DFT results

According to r2SCAN, SnInF₃ (#12) has a net spin moment of 0.00 Bohr magnetons per atom.
According to r²SCAN+D4, 2H-MoTe2 (P63/mmc) has a net spin moment of 0.00 Bohr magnetons per atom.
According to r²SCAN+rVV10, TlF (P4/nmm) has a net spin moment of 0.00 Bohr magnetons per atom.
At the r2SCAN level, Co₄YB₄ (#137) (remark: the magnetic order is undecided) shows a net spin moment of 0.00 Bohr magnetons per atom.
According to r2SCAN, AlGeSe (R-3m) has a net spin moment of 0.00 Bohr magnetons per atom.
According to r2SCAN, CuHoGeCl₆ (#146) (remark: 4f moments left out) has a net spin moment of 0.00 Bohr magnetons per atom.
At the r2SCAN level, tetragonal strontium stannate shows a net spin moment of 0.00 Bohr magnetons per atom.
According to r2SCAN, TlSe-type TlInS2 (I4/mcm) has a net spin moment of 0.00 Bohr magnetons per atom.
According to optB86b-vdW, TlPbTe2Cl2 (P4mm) has a net spin moment of 0.00 Bohr magnetons per atom.
According to r²SCAN+rVV10, RbC₂O₂ (#123) has a net spin moment of 0.00 Bohr magnetons per atom.
According to r²SCAN+rVV10, cesium chromium triiodide (#15) has a net spin moment of 0.00 Bohr magnetons per atom.
According to optB86b-vdW, MgAl2As2S4 (P-3m1) has a net spin moment of 0.00 Bohr magnetons per atom.
At the r2SCAN level, HSQ (#183) shows a net spin moment of 0.00 Bohr magnetons per atom.
At the r2SCAN level, silicon mononitride (#36) shows a net spin moment of 0.00 Bohr magnetons per atom.
According to r²SCAN+rVV10, KNa2Cu3Sb2 (R-3m) has a net spin moment of 0.00 Bohr magnetons per atom.
At the r²SCAN+rVV10 level, Cu₂CsI₃ (#63) shows a net spin moment of 0.00 Bohr magnetons per atom.
According to r²SCAN+rVV10, Ta₂Zn₂Mg₂O₉ (#165) has a net spin moment of 0.00 Bohr magnetons per atom.
At the r2SCAN level, GaSb(PO4)2 (C2) shows a net spin moment of 0.00 Bohr magnetons per atom.
At the r2SCAN level, calcium thiocyanate (#58) shows a net spin moment of 0.00 Bohr magnetons per atom.
According to r2SCAN, InTi₄B₂C₂ (#160) has a net spin moment of 0.00 Bohr magnetons per atom.
At the PBEsol level, Pt₃Pa₂SrP₃ (#187) shows a net spin moment of 0.00 Bohr magnetons per atom.
According to r2SCAN, BaLiN (#131) has a net spin moment of 0.00 Bohr magnetons per atom.
At the r2SCAN level, Lu2CdZn (Fm-3m) shows a net spin moment of 0.00 Bohr magnetons per atom.
At the r2SCAN level, ZnHgPO₄ (#2) shows a net spin moment of 0.00 Bohr magnetons per atom.